We ran HSE06 + transition-state theory with a kT/h prefactor on an O vacancy near the interface of amorphous Al2O3 on amorphous InGa3Zn2O8 (5.1 Å into the amorphous Al2O3 from interface 2, total charge +1, reaction: H in the O vacancy → the vacancy + H on a nearby anion) (remark: one path at one site in one model; not checked against measurements) and found that its log10(k_forward [s⁻¹]), ZPE included, at 125 °C is -10.0 and its log10(k_forward [s⁻¹]), ZPE included, at 400 °C is -0.4.
When an O vacancy near the interface of monoclinic HfO2(001) on amorphous SiO2 (2.5 Å into the monoclinic HfO2 from interface 1, total charge +2, reaction: H in the O vacancy + H on a nearby anion → the vacancy + H2) is calculated with HSE06 + transition-state theory with a kT/h prefactor (remark: one path at one site in one model; not checked against measurements), the log10(k_forward [s⁻¹]), ZPE included, at 125 °C is -0.5, the log10(k_forward [s⁻¹]), ZPE included, at 400 °C is 5.2, the log10 of the ZPE-corrected reverse rate constant in s⁻¹ at 125 °C is 5.2 and the log10 of the ZPE-corrected reverse rate constant in s⁻¹ at 400 °C is 8.6.